- Ga6MnY [P4/mmm]: r²SCAN n(Ga 4p) per atom summed over filled states 2.2, occupied Ga 4p band center relative to the Fermi level -3.86 eV
- SnTl2Br6 [I4/m]: r2SCAN+rVV10 n(Br 4p) per atom summed over filled states 5.3, mean energy of the filled bromine 4p states measured from the valence band edge -1.50 eV